DFT results

When EuMg3SiN4 in I4_1/a, #88 is calculated with r2SCAN shifted to the HSE06 gap, the RI at 589 nm (polarization ⊥ c) is 2.36 and the refractive index along the c axis at 589 nm is 2.65.